Calculated properties

Mg2Zr6Co5Ru3 (space group Pm) / r2SCAN / magnetization M 0.16 Bohr magnetons per atom
RhPd3 (space group I4/mmm), (100) surface, 3.9 Å film / HSE06 / DOS within ~0.2 eV of EF 0.526 states/eV per atom / electron spin polarization in an energy window around EF -45.19 % / maximum local spin moment 1.706 μ_B
Ta2Re2W3 (space group Cm) / HSE06 / calculated energy gap 0.00 eV
LaAlO3 (space group C2/c) / TM / calculated energy gap 4.50 eV; vs experiment: LaAlO3 (amorphous): band gap = 5.6 eV
ZrTi2O6 (space group C2), neutral O vacancy (site 1 of 3), 36-atom cell / PBEsol / average nearest-neighbor outward relaxation at the defect site -0.159 angstrom / largest displacement magnitude among host-lattice atoms 0.344 angstrom
Sc2Pt2Ga3Al (space group Cm) / r2SCAN+SOC / DOS within ~0.2 eV of EF 0.354 states/eV per atom
SrCaTi2O6 (space group I-42m), (1 0 0) face, 10.8 Å film / HSE06 / ionization potential 7.23 eV
B2 GdAl, (1 1 0) face, 7.6 Å film / r2SCAN / calculated energy gap 0.00 eV
LaZnAsN (space group P63mc), (11-20) face, 4.0 Å film / GAM (remark: doubtful: it includes the strain energy of another functional's geometry) / E_surf 0.49 J/m2
HgZnTe2 (space group P1), neutral Te vacancy (site 2 of 6), 24-atom cell / PBE0-1/3 / calculated largest energy gap near the Fermi level 2.337 eV / calculated highest occupied to lowest unoccupied eigenvalue gap 2.337 eV
Ti3Se4 (space group P63/m) / PBEsol / DOS within ~0.4 eV of EF 0.557 states/eV per atom
KNO2 (space group P21/c), (0 0 1) face, 6.7 Å film / HSE12s / calculated smallest direct gap 5.187 eV
PtSnNb2S8, neutral missing S atom (site 1 of 8) in a sheet, 36-atom cell, from the pure elements / r2SCAN+SOC (remark: doubtful: it includes the strain energy of another functional's geometry) / defect formation enthalpy ΔHf 1.70 eV
ScTiCo2 (space group P4/mmm), (1 1 0) face, 6.3 Å film / r2SCAN (remark: doubtful) / magnetization M 0.20 Bohr magnetons per atom
MnCr2O8, neutral Mn antisite on the Cr site in a sheet, 33-atom cell / LDA (remark: doubtful) / workfunction 7.73 eV
V2AgO6 (space group P-1), neutral missing O atom (site 3 of 3), 36-atom cell / PBEsol (remark: doubtful: the moment doesn't fit the electron count, so bands are partly filled on this k-mesh) / net spin magnetisation per cell 0.549 μ_B / maximum local spin moment 0.311 μ_B
LaGa3Al (space group I4mm) / r2SCAN+SOC (remark: doubtful: it includes the strain energy of another functional's geometry) / heat of formation -0.53 eV per atom
MgAg3 (space group P63/mmc), (0001) face, 9.5 Å film / BEEF-vdW / workfunction 4.44 eV
Be2GeSiP4 (space group I-4), S atom occupying a P lattice site, 1 in 16 / PET-OMat-S (machine-learned potential) / substitutional energy 0.08 eV
Pt8Al (space group I4/mmm), (100) surface, 12.4 Å film / HSEsol / workfunction 5.25 eV
Ca8Rh (space group Fm-3m), (111) surface, 19.1 Å film / LDA (remark: doubtful: it includes the strain energy of another functional's geometry) / E_surf 0.42 J/m2
CaCo2Sb2 (space group I4/mmm), (1 0 0) face, 8.5 Å film / r2SCAN / E_surf 0.75 J/m2
Ta2AlC MAX phase (space group P63/mmc), Ti substituting for Ta, 1 in 16 / PBEsol / DOS within ~0.4 eV of EF 0.314 states/eV per atom
Sr2PdO4 (space group Pbam), (0 1 0) face, 4.9 Å film / OFR2 (remark: doubtful: it includes the strain energy of another functional's geometry) / E_surf 1.60 J/m2
AgGa7 (space group Fm-3m) / WC (remark: doubtful) / DOS within ~0.4 eV of EF 0.407 states/eV per atom
Hf6GaBi2 (space group P-62m), neutral missing Bi atom, 27-atom cell, from the pure elements / HSE06 (remark: doubtful: it includes the strain energy of another functional's geometry) / defect formation enthalpy ΔHf 3.96 eV
AlB2-type MgB2, Sn atom occupying a Mg lattice site, 1 in 24 / SCAN+rVV10 / DOS within ~0.4 eV of EF 0.204 states/eV per atom
Fe2Co2Al (space group R-3m), (10-11) surface, 9.9 Å film / MACE-MPA-0 (machine-learned potential) / E_surf 2.66 J/m2
In3Ga3P4Sb2 (space group Cm) / GW (G₀W₀@r2SCAN) / calculated energy gap 0.79 eV
BaNi2Sn2O7 (space group I4/mmm), F atom occupying an O lattice site (6-fold site), 1 in 14 / HSE06 (remark: not the ground state; doubtful: the moment doesn't fit the electron count, so bands are partly filled on this k-mesh) / calculated largest energy gap near the Fermi level 1.539 eV / calculated highest occupied to lowest unoccupied eigenvalue gap 0.000 eV / net spin magnetisation per cell 7.75 μ_B / maximum local spin moment 1.702 μ_B
PdCu5Zn6 (space group Cmmm), (0 1 0) face, 5.7 Å film / HISS (remark: doubtful: it includes the strain energy of another functional's geometry) / E_surf 1.34 J/m2
Ba3CaMg4Bi8 (space group I4mm) / optPBE-vdW / mean atomic volume 34.1 Å3/atom